Computed values

crystal & space group & theory & average partial charge on rubidium by Bader partitioning [e] & average partial charge on bismuth by Bader partitioning [e] & average partial charge on plutonium by Bader partitioning [e] & average partial charge on oxygen by Bader partitioning [e] \\
\hline
Rb2BiPuO6 & Fm-3m, #225 & r2SCAN+U & 0.85 & 2.07 & 2.73 & -1.08 \\